Calculated properties

Compound, Symmetry, Functional, Theoretical Eg [eV]
VPt5, Cmmm, hybrid DFT (HSE06), 0.00